Rh3O4F [Cm] by r2SCAN -> total magnetic moment per atom 0.0 μ_B/atom